r2SCAN+rVV10 run on monoclinic C7H4AgBrO3 (space group #14) finished: first-order pressure coefficient of the electronic gap = -47.4 meV/GPa, calculated volumetric deformation potential of the energy gap = 0.74 eV, calculated direct band gap deformation potential ∂E_g,dir/∂ln V = 1.39 eV, bulk modulus of elasticity = 15.6 GPa
r2SCAN+rVV10 run on orthorhombic Bi3AlS6 (space group #36) finished: first-order pressure coefficient of the electronic gap = 28.8 meV/GPa, calculated volumetric deformation potential of the energy gap = -1.70 eV, bulk modulus of elasticity = 59.2 GPa
DFT-r2SCAN run on monoclinic KVO2(SeO4)·H2O (space group #14) finished: first-order pressure coefficient of the electronic gap = 4.8 meV/GPa, calculated volumetric deformation potential of the energy gap = -0.18 eV, calculated direct band gap deformation potential ∂E_g,dir/∂ln V = -0.37 eV, bulk modulus of elasticity = 37.4 GPa
DFT-r2SCAN run on triclinic PtGe3P2 (space group #1) finished: first-order pressure coefficient of the electronic gap = 16.8 meV/GPa, calculated volumetric deformation potential of the energy gap = -1.91 eV, calculated direct band gap deformation potential ∂E_g,dir/∂ln V = -3.26 eV, bulk modulus of elasticity = 114 GPa